| Formula | Symmetry | Case | Method | Remark | Result |
|---|---|---|---|---|---|
| Ga₃Al₅N₇P | No. 156 | neutral P-on-Ga antisite (P_Ga) (site 3 of 3), calculated in a cell of 48 atoms | SCAN+rVV10 | - | theoretical gap between filled and empty levels 0.000 eV |
| MgZn2O3 | C2221 | Cu substituting for Mg, 1 in 8 | DFT (PBEsol) | - | theoretical gap between filled and empty levels 0.065 eV |
| In2Ga3AlAs6 | Pmm2 | Se substituting for As (site 4 of 4), 1 in 12 | DFT-LDA | - | theoretical gap between filled and empty levels 0.000 eV |
| ordered Sn₀.₁Ge₀.₃Si₀.₆ | No. 8 | neutral vacant Si site (Va_Si) (site 6 of 6), calculated in a cell of 30 atoms | HSE06 hybrid DFT | doubtful: the moment doesn't fit the electron count, so bands are partly filled on this k-mesh | theoretical gap between filled and empty levels 0.000 eV; net spin moment of the cell 1 μB; largest spin moment on one atom 0.119 μB |
| BaSrCu | P1 | - | r2SCAN meta-GGA | - | theoretical gap between filled and empty levels 0.000 eV |
| Sb₄Te₂Se | No. 12 | - | r²SCAN+D3(BJ) | - | theoretical gap between filled and empty levels 0.000 eV |
| Sr2FeO3F | I4mm | neutral Sr vacancy (next to 4 F and 5 O), 28-atom cell | DFT (PBEsol) | - | theoretical gap between filled and empty levels 0.187 eV |
| scheelite-type YVO4 | I41/a | Ru substituting for V, 1 in 4 | DD-r²SCANH | - | theoretical gap between filled and empty levels 2.813 eV; net spin moment of the cell 1 μB; largest spin moment on one atom 0.687 μB |